Computed values

Crystal	Space group	Case	Method	Largest displacement of a host atom [Å]
Ga5AlAs5Sb	Pm	neutral Ga interstitial, 24-atom cell	r2SCAN meta-GGA	0.162